{"formula": "rhombohedral Fe6Ga", "sg": "R-3m", "xc": "DFT (r2SCAN)", "density of states at the Fermi level [per eV per atom]": 0.44}
{"formula": "cubic SrPt3O4", "sg": "Pm-3n", "xc": "DFT (r2SCAN)", "density of states at the Fermi level [per eV per atom]": 0.13}